Computed values

| crystal | symmetry | theory | magnetization M [Bohr magnetons per atom] |
|---|---|---|---|
| rock-salt NbC | Fm-3m, No. 225 | MS2 | 0.00 |